| Formula | Space group | Method | Remark | Energy of formation [eV per atom] | lab value |
|---|---|---|---|---|---|
| intermetallic MgAu4Sn | #216 | PBE | - | -0.17 | - |
| In7P4As2Sb | #8 | SevenNet-l3i5 (machine-learned potential) | - | -0.21 | - |
| HfGeTi2S8 | #25 | rVV10 | - | -1.11 | - |
| W3VS4Se4 | #187 | SevenNet-0 (machine-learned potential) | doubtful: it includes the strain energy of another functional's geometry | -0.71 | - |
| barium platinum antimonide (BaPtSb) | #187 | TPSS | - | -0.92 | - |
| hafnium vanadium carbide (HfVC) | #62 | r2SCAN | doubtful: it includes the strain energy of another functional's geometry | -0.55 | - |
| WRuIrCo | Pmmm | PBEsol | - | -0.16 | - |
| barium aluminum tantalate | #123 | PBE | - | -2.98 | - |
| strontium titanium tin oxide (Sr2TiSnO6) | #87 | MACE-MPA-0 (machine-learned potential) | - | -2.83 | - |
| ordered TlCl0.5Br0.5 | #99 | PET-MAD-S 1.6 (machine-learned potential) | - | -1.14 | - |
| SnSSe | P21/m | r2SCAN+D3(BJ) | - | -0.51 | - |
| intermetallic FeCdIn8 | #21 | SevenNet-l3i5 (machine-learned potential) | doubtful: it relaxed to a cell whose proportions differ from the given one's by over 8% | 0.06 | - |
| ZrNbSn2S4Se4 | #156 | rev-vdW-DF2 | - | -0.82 | - |
| intermetallic Pd2AuAg | #12 | vdW-DF-cx | - | -0.05 | - |
| zirconium molybdenum platinum selenide (ZrMoPtSe6) | #146 | PW91 | doubtful: it includes the strain energy of another functional's geometry | -0.62 | - |
| SnZnSeTe | #160 | LDA | - | -0.28 | - |
| germanium diselenide | #205 | r2SCAN | doubtful: it includes the strain energy of another functional's geometry | -0.04 | GeSe2 (phase not stated): formation enthalpy = -93.2 kJ/mol (single crystal, 298.15 K, mean of two discrepant calorimetric methods, uncertainty 12 kJ/mol, fluorine combustion) |
| ZrSn3S3Se5 | Pm | PBE+D3(BJ) | - | -0.66 | - |
| Mg2SiO4 | Fd-3m | r2SCAN | - | -3.08 | formation enthalpy = -513.3 kcal/mol (spinel, 298 K) |
| Nb2Ge3C5 | #160 | PBEsol | - | 0.41 | - |
| Zr4CN3 | #65 | MACE-MPA-0 (machine-learned potential) | - | -1.58 | - |
| As2GaAl2N5 | #160 | PET-OMAD-S (machine-learned potential) | - | -0.27 | - |
| SmCo4Ni5Ge4 | I4/mcm | PBE | - | -0.33 | - |
| ordered In0.875Ga0.125As0.125Sb0.875 | #8 | PBE | doubtful: it includes the strain energy of another functional's geometry | -0.11 | - |